First-principles data

compound  symmetry  functional  K0 [GPa]
Cd₂ZnAs₆  F222, No. 22  r²SCAN+rVV10  51